Calculated properties

| formula | case | functional | remark | result |
|---|---|---|---|---|
| reaction RuCp2* → Ru(cyclo[CCHCHCHCH])(Cp)* + H* on Ru(10-15) precovered with 8.9 O per nm² | lateral cell area: 1.69 nm² | rev-vdW-DF2 | this method missed its lab check on clean surfaces' barriers; the layer rearranges into a higher form than its reference, and a lower one may exist; an adsorbate's ring lies on the surface, and has nearly left its metal; the layer has a lower arrangement that the search missed; the search may have missed a lower arrangement of the layer | E_a from the adsorbed reactant 0.84 eV |
| reaction Rh(EtCp)(chd)* → Rh(cyclo[C(CHCH3)CHCHCHCH])(chd)* + H* on Rh(211) precovered with 7.9 NH per nm² | 1.78 nm² cell, chd: 1,3-cyclohexadiene | optB88-vdW//rev-vdW-DF2 | the same calculation in rev-vdW-DF2 missed its lab check on clean surfaces' barriers | E_a from the adsorbed reactant 1.45 eV; transition-state energy relative to the gas-phase reactant 0.26 eV |